DFT (r2SCAN) predicts that the (11-22) face of YRh₅ (No. 191) has a γ_surf of 2.0 J/m².

r2SCAN+rVV10 predicts that NbBe₂ (No. 194) has a mass density of 5.33 g/cm3, an energy relative to competing phases of 17 meV atom⁻¹, an atomisation energy per atom of 5.06 eV/atom and a DOS at EF of 0.45 per eV per atom. When NbBe2 (Fd-3m) is measured, the density is 5.279 g/cm³ (X-ray density).